## BeCu2S4Si(001) surface [I-42m], a half-occupied layer of Cu termination above 2 S
r²SCAN results
Δz of surface Cu (positive away from the slab center): -0.87 Å

## CoTh(110) surface [Cmcm], Th termination above Co
r²SCAN results
Δz of surface Th (positive away from the slab center): -0.07 Å

## Al2Fe3Si4(010) surface [Cmcm], Si termination above 2 Al
r²SCAN results
Δz of surface Si (positive away from the slab center): -0.05 Å

## HoInPt(10-10) surface [P-62m], Ho termination above Pt
r²SCAN results
Δz of surface Ho (positive away from the slab center): -0.26 Å